formula, space group, case, method, remark, "nearest-neighbour Sr–N distance, charge state +4 [Å]", "off-center distance of the Sr dopant, charge state +4 [Å]", "nearest-neighbour Sr–N distance, charge state +2 [Å]", "off-center distance of the Sr dopant, charge state +2 [Å]", "nearest-neighbour Sr–N distance, charge state 0 [Å]", "off-center distance of the Sr dopant, charge state 0 [Å]"
CN4Si2, "Aea2, #41", Sr_Si, HSE06, this charge state isn't settled, 2.52, 3.10, 2.43, 2.48, 2.40, 1.47